DFT results

GaTe4Y5 [I4/m] was studied in r2SCAN+rVV10, where its resistivity × MFP, worst axis equals 28.1 ×10⁻¹⁶ Ω m².

Ba2Ir3RhSn4 [P-4m2] was studied in r2SCAN meta-GGA, where its resistivity × MFP, worst axis equals 77.6 ×10⁻¹⁶ Ω m².

CaS4Sr2Y [P2/m] was studied in r2SCAN meta-GGA, where its resistivity × MFP, worst axis equals 33.2 ×10⁻¹⁶ Ω m².

Ga2LaNi [Cmmm] was studied in r2SCAN meta-GGA, where its resistivity × MFP, worst axis equals 51.9 ×10⁻¹⁶ Ω m².

Within r2SCAN meta-GGA, Cu4GaGe [Cmcm] is found to have a resistivity × MFP, worst axis of 14.1 ×10⁻¹⁶ Ω m².

AlCu5P [P4/mmm] was studied in r2SCAN meta-GGA, where its resistivity × MFP, worst axis equals 10.6 ×10⁻¹⁶ Ω m².

Within r2SCAN meta-GGA, Mo4NbW [C2/m] is found to have a resistivity × MFP, worst axis of 8.55 ×10⁻¹⁶ Ω m².

Within r2SCAN meta-GGA, AuFeO [Cm] is found to have a resistivity × MFP, worst axis of 409 ×10⁻¹⁶ Ω m² and a spin polarization P of the electric current of 70 %.